[PBE+U] VCo2LiO6 in C2/m: V/N = 10 Å3/atom
[MACE-MPA-0 (machine-learned potential)] Al6P2NAs3 in P31m: softest optical mode frequency at q = 0 (negative if unstable) = 98.22 1/cm
[GGA-PBE] Ni3La in R-3m (remark: doubtful): density of electronic states g(E) within roughly 0.4 eV on either side of the Fermi level = 0.832 states/eV per atom
[GGA-PBE] NiTi3Si4 in Pmc21: V/N = 14 Å3/atom
[GGA-PBEsol] GeSi2N4 in P21/m, (001) in-plane biaxial strain of +3%: a-axis lattice constant = 7.974 Å, b-axis length = 3.054 Å, lattice parameter c = 7.698 Å, crystal density = 3.818 g/cm³, mean nearest-neighbor separation = 1.760 Å, minimum first-shell distance around Ge = 1.834 Å
[GGA-PBEsol] FeCr5Se3Te3 in P3m1, (0001) in-plane biaxial strain of -1.5%: V/N = 18 Å3/atom
[LDA] SnPbSSe in Pmm2, -4.5% axial strain in the [001] direction: V/N = 25 Å3/atom
[LDA] In2Fe4NbTa in R-3m (remark: doubtful): density of electronic states g(E) within roughly 0.2 eV on either side of the Fermi level = 0.249 states/eV per atom